Q: What does r2SCAN give for CsTa(AsO4)2 (space group C2/m)?
A: The volume per atom is 18.0 A^3/atom.

Q: What does r2SCAN give for Sc2Os5B4 (space group Pbam)?
A: The ΔHf is -0.53 eV atom⁻¹.